surface-hydroxylated m-HfO₂(1̄11) (2.3 OH_t and 2.3 OH_br per nm²), surface O atom (bonded to H and Hf, and to Si of the adsorbate; donating an H bond to F; 0.2 Å above the adsorbate-free surface's top heavy atom) beside reacted SiMe3F (split into C3H9Si (on O) and F (on Hf)), coverage 0.76 per nm²
functional: r2SCAN on r2SCAN+rVV10 geometries
remark: other products may be lower
ground-state q_Bader(O): -1.52 e
net Bader charge of the core-ionized oxygen atom, core-hole charge included: -0.92 e